r2SCAN+U predicts that CoF6Fe (space group P-1) has an average electron effective mass of 21.00 m0. r²SCAN gives HfRh7As2 (space group I4/mmm) a N(EF) with SOC of 0.66 per eV per atom. r²SCAN predicts that Co7Ir (space group Fm-3m) has a Co 3d projected DOS at the Fermi level (states/eV per Co atom) of 0.59 and an Ir 5d projected DOS at the Fermi level (states/eV per Ir atom) of 0.49. r²SCAN gives LaPdAuSn (space group P63mc) an electric field gradient (EFG) Vzz at lanthanum nuclei of -2.15 ×10²¹ V/m², an asymmetry parameter of the electric field gradient at La of 0.00, a modulus of the lanthanum nuclear quadrupole coupling e²Qq/h of 10.7 MHz, a frequency of the uppermost La NQR line of 2.30 MHz, an electric field gradient (EFG) Vzz at palladium nuclei of 2.49 ×10²¹ V/m² and an asymmetry parameter of the electric field gradient at Pd of 0.00. r2SCAN+U gives h-indium manganite (space group P6_3cm) an electron density-of-states effective mass of 0.63 m0, a CB effective density of states at room temperature of 1.2e+19 cm⁻³, a separation between the lowest conduction band and the next one of the same spin of 0.00 eV, a separation between the spin-up and spin-down conduction band minima of 0.61 eV, a hole effective mass of 7.8 m0 and a hole DOS mass mdh of 8.4 m0. r²SCAN gives CaHfNi4Si4 (space group P4/mmm) a small-sphere absorption in water over the 400–700 nm range of 22 μm²/μm³ and a small-sphere absorption in water over the 700–1350 nm range of 6.5 μm²/μm³. r²SCAN gives IMgNZn (space group Pnma) an average Bader charge of Mg of 1.69 e, an average Bader charge of Zn of 0.96 e, an average Bader charge of N of -1.84 e and an average Bader charge of I of -0.82 e. r²SCAN gives AuHfIn (space group I4/mmm) a plasma frequency ωp of 4.59 eV, a root-mean-square Fermi velocity of 8.60 ×10⁵ m/s, a ρ0 × λ of 20.7 ×10⁻¹⁶ Ω m², a minimum plasma energy ħω_p of 2.90 eV, a Drude plasma energy (maximum over directions) of 5.24 eV and a best-axis ρλ of 16.0 ×10⁻¹⁶ Ω m². r2SCAN+rVV10 gives C5H10Cl2O2 (space group Cc) an average electron effective mass of 2.00 m0. HSE predicts that CsF4H5I2O6 (space group P2_1/c) has a theoretical minimum direct energy gap of 5.44 eV, a theoretical E_gap with SO coupling of 5.32 eV and a theoretical minimum direct band gap with spin-orbit coupling of 5.32 eV. r2SCAN+rVV10 shifted to the HSE06 gap gives Cs2F2ITl (space group P4/mmm) a direct absorption onset at α = 1 μm⁻¹ of 2.84 eV, a theoretical optical absorption onset relative to Eg of 0.07 eV, a direct absorption onset at α = 10 μm⁻¹ of 4.36 eV, an α_direct at λ = 589 nm of 0.00 per μm and a η_max of an ideal 0.5 μm thick solar cell (direct transitions only) of 6.0 %. r²SCAN gives MnSb2Zr (space group P-3m1) a bulk elastic modulus of 69 GPa.